TiV6Mo5 [Cmmm]; PBEsol; θD from the mean sound velocity: 312.5 K
Mg2PbSe2Te [Cmc21]; r2SCAN; θD from the mean sound velocity: 149.6 K
Pd3Mg2As2 [C2/m, monoclinic]; PBEsol; θD from the mean sound velocity: 270.1 K